DFT results

| crystal | case | functional | remark | ¹⁷O NMR quadrupolar coupling parameter C_Q [MHz] |
|---|---|---|---|---|
| underdense amorphous InGaZnO4 of density 5.53 g/cm³ | O atom (bonded to 2 In, 1 Ga and 1 Zn at 1.86 to 2.23 Å), quenched, defect-free, sample ID 4 | r2SCAN with semicore states | such values missed their lab check; a learned potential made the glass | -2.41 |